First-principles data

At the PBEsol on HSE06 geometries level, a nearest-neighbor V_N–Si_Al pair in AlN (charge -1, spin 1/2, about Cs symmetry, nucleus: N with 1 Si at 1.87 Å and 3 Al at 1.90 to 1.93 Å, 4.13 Å from the atom with the most spin, mean of 2 alike) shows a ¹⁴N Fermi contact hyperfine constant of 8.57 MHz, an axial part b of the ¹⁴N hyperfine interaction (A∥ = a_iso + 2b) of 0.76 MHz, a ¹⁴N NQCC of 0.95 MHz and a site spin magnetisation (Voronoi-cell integration) of 0.018 electrons.
According to r2SCAN on HSE06 geometries, a Rhᵢ center in β-Si₃N₄ (charge -2, spin 1/2, about C3h symmetry, nucleus: N with 3 Si at 1.73 to 1.78 Å and 1 Rh at 2.55 Å, 2.55 Å from the atom with the most spin, mean of 3 alike) (remark: this charge is never the stable one; in a test radical the isotropic part was over 25% off the all-electron value) has a ¹⁴N Fermi contact hyperfine constant of 17.2 MHz and an axial part b of the ¹⁴N hyperfine interaction (A∥ = a_iso + 2b) of 2.79 MHz.
According to PBEsol on HSE06 geometries, Bi on Si's site in Si2N2O [Cmc21] (charge 0, spin 1/2, about C1 symmetry, nucleus: N with 2 Si at 1.68 Å and 1 Bi at 2.11 Å, 3.95 Å from the atom with the most spin) has a ¹⁴N Fermi contact hyperfine constant of 35.9 MHz, an axial part b of the ¹⁴N hyperfine interaction (A∥ = a_iso + 2b) of 11.3 MHz, a ¹⁴N NQCC of -2.35 MHz and a site spin magnetisation (Voronoi-cell integration) of 0.215 electrons.
At the DD-PBE0 on HSE06 geometries level, a nearest-neighbor V_Ga–Be_Ga pair in GaN (charge -2, spin 1, about C1 symmetry, nucleus: N with 1 Be at 1.76 Å and 2 Ga at 1.92 to 1.93 Å, with the most spin) shows a ¹⁴N Fermi contact hyperfine constant of 14.7 MHz, an axial part b of the ¹⁴N hyperfine interaction (A∥ = a_iso + 2b) of 19.4 MHz, a ¹⁴N NQCC of 4.32 MHz and a site spin magnetisation (Voronoi-cell integration) of 0.851 electrons.
At the r2SCAN on HSE06 geometries level, a nearest-neighbor Mg_B–C_B pair in c-BN (charge +1, spin 1/2, about Cs symmetry, nucleus: N with 3 B at 1.52 to 1.53 Å and 1 Mg at 1.85 Å, with the most spin) (remark: in a test radical the isotropic part was over 25% off the all-electron value) shows a ¹⁴N Fermi contact hyperfine constant of 22.8 MHz and an axial part b of the ¹⁴N hyperfine interaction (A∥ = a_iso + 2b) of 17.4 MHz.